DFT-r2SCAN predicts that AuCuSb2 (Amm2) has an electron-phonon resistivity at 300 K of 14.4 uOhm cm.
BEEF-vdW gives ZnInGaS4 (No. 82) a calculated energy gap of 1.72 eV.
DFT-HSE06 predicts that Sr4Pt (P2/m) (on the lattice of Ba4Pt) has a lowest ω_opt(Γ) (< 0 if imaginary) of 21.78 cm^-1.
DFT-r2SCAN predicts that Ca3AsBr3 (No. 221) has a lowest ω_opt(Γ) (< 0 if imaginary) of 44.90 cm^-1, an average electronic part of the relative permittivity of 4.530, a long-wavelength index of refraction (isotropic average) of 2.128 and a double refraction (ne − no) of 0.000.